Computed values

crystal, space group, system, expt., functional, remark, CBM effective mass [m₀]
AsGa2AlN4, Pm, -, -, DFT (PBEsol), -, 0.43
TaNb2VO10, Pm, +0.75% uniaxial strain along [100], -, r²SCAN+D3(BJ), doubtful, 1.45
Bi2Se3, -, ultrathin sheet, -, DFT (r2SCAN), -, 0.16
wurtzite CdSe, P63mc, -, "electron mass 0.13 m_e (wurtzite, 300 K)", DFT (PBEsol), -, 0.05
GaAl2B2N5, Cm, "uniaxially strained by +2% along [001], zero transverse strain", -, DFT (LDA), -, 0.41
ZnCdSe2, P3m1, -, -, PBE+SOC, -, 0.09
WMo3O12, -, "ultrathin sheet, +1% in-plane biaxial strain", -, DFT (PBE), -, 0.75
CeOSe, F-43m, -, -, DFT (PBEsol), doubtful, 4.32
GeSi2O6, C2, +0.5% biaxial strain in the (001) plane, -, DFT (PBEsol), -, 0.52
InGaAl2O6, R3, -, -, SCAN, -, 0.31
YNbO4, P-4m2, at 8 GPa, -, DFT (PBEsol), doubtful, 0.60
Ga8TeSe7, P3m1, -, -, vdW-DF-C09, -, 0.09
Sn2CO6, C222, -, -, DFT (r2SCAN), -, 0.42
CaMg2Bi2, P-3m1, "uniaxially strained by +3% along [0001], zero transverse strain", -, DFT (r2SCAN), -, 0.07
W3MoS8, Imm2, -2% uniaxial strain along [100], -, optB88-vdW, doubtful, 0.61
NaBiZr2O6, P4mm, -, -, DFT (PBE), doubtful, 1.02
Sn3SiO8, C2/m, -, -, DFT (r2SCAN), -, 0.25
Al2TaNbN4O2, P1, -, -, DFT (PBE), -, 3.01
HfSnS2Se2, P3m1, -, -, GLLB-SC, -, 0.51
Hf3Si3N8, R3, -, -, DFT (LDA), -, 1.02
InAlP2, P3m1, "uniaxially strained by +3% along [1-100], zero transverse strain", -, DFT (PBEsol), -, 0.39
pyrochlore La2Zr2O7, -, -, -, DFT (PBEsol), -, 0.97
Ba2SrTi3O9, Cm, -, -, DFT (r2SCAN), -, 0.91
W2MoS3Se3, -, "ultrathin sheet, +3% in-plane biaxial strain", -, GLLB-SC, -, 0.34